DFT results

BaHCl2 [#10] was studied in N12, where its mean electronic dielectric constant ε_∞ equals 2.915 and its long-wavelength refractive index n_∞ averaged over polarisation directions equals 1.707.
SnGe2SiTe8 [#81] was studied in r2SCAN+D3(BJ)-ATM (remark: doubtful), where its mean electronic dielectric constant ε_∞ equals 9.399 and its long-wavelength refractive index n_∞ averaged over polarisation directions equals 3.066.
Within BLYP, Rb2Mg2PSb [P4mm] (remark: doubtful) is found to have a mean electronic dielectric constant ε_∞ of 7.159 and a long-wavelength refractive index n_∞ averaged over polarisation directions of 2.676.
Mg4TeS3 [Cm] was studied in PBEsol, where its mean electronic dielectric constant ε_∞ equals 4.624 and its long-wavelength refractive index n_∞ averaged over polarisation directions equals 2.150.
Within r2SCAN+D3(BJ)-ATM, Ir2SbAsSe2 [#4] (-1.5% axial strain in the [001] direction) is found to have a mean electronic dielectric constant ε_∞ of 15.68 and a long-wavelength refractive index n_∞ averaged over polarisation directions of 3.960.
Within PBEsol, ZnLaPO [#166] (remark: doubtful) is found to have a mean electronic dielectric constant ε_∞ of 8.932 and a long-wavelength refractive index n_∞ averaged over polarisation directions of 2.989.
Within PBEsol, Ti3GeO8 [#115] is found to have a mean electronic dielectric constant ε_∞ of 2.929, a long-wavelength refractive index n_∞ averaged over polarisation directions of 1.712 and a refractive index difference n_e − n_o of -0.009.
VAg2PO6 [#12] (at a pressure of 6 GPa) was studied in PBEsol, where its mean electronic dielectric constant ε_∞ equals 5.626 and its long-wavelength refractive index n_∞ averaged over polarisation directions equals 2.372.